DFT results

Ge5SnN8 (F-43m) was studied in SevenNet-0 (machine-learned potential) (remark: without LO-TO splitting), where its highest zone-center phonon equals 822 cm⁻¹.
3R-NbS2 (R3m) (+0.75% shear strain between [0001] and [11-20]) was studied in DFT-LDA, where its density of states within about 0.2 eV of the Fermi level equals 0.842 states/eV per atom, its mean Fermi velocity equals 2.640 10⁵ m/s, its energy relative to the unstrained cell equals 0.036 meV/atom and its shear stress equals 0.090 GPa.
Within GGA-PBEsol, Cs2TiF6 (P-3m1) (-0.75% biaxial strain in the (0001) plane) is found to have a strain normal to the (0001) plane of 0.819 %.
Within PET-OMAD-S (machine-learned potential), CsBi₂ (Fd3̄m) is found to have a bulk modulus of 30 GPa.
Sn₂HgSe₃ (P3̄m1) was studied in optB86b-vdW, where its density of states within about 0.4 eV of the Fermi level equals 0.503 states/eV per atom.
Ga₃Al₂Sb₅ (Imm2) was studied in PBE0@PBE, where its calculated band gap equals 1.67 eV. Experimentally, Al0.4Ga0.6Sb (alloy, F-43m) has a band gap of 1.16 eV (300 K, cast ingot, p-type 8.6e17 to 2.8e18 cm-3, optical).
Within GGA-PBE, BaZrTe₃ (P6₃/mmc) is found to have a formation energy of -1.17 eV per atom.
AlGaB₂P₄ (P4̄2m) was studied in SCAN (remark: doubtful: it includes the strain energy of another functional's geometry), where its formation energy equals -0.29 eV per atom.